Computed values

Calculations on tetragonal Pt₅CoSb in P4/mmm with r2SCAN yield a 3d-projected electron count per Co site in the occupied bands of 7.5, an occupied Co 3d band centre relative to EF of -2.89 eV, a 5d-projected electron count per Pt site in the occupied bands of 9.0, an occupied Pt 5d band centre relative to EF of -3.37 eV, a 5s-projected electron count per Sb site in the occupied bands of 1.6 and an occupied Sb 5s band centre relative to EF of -10.49 eV.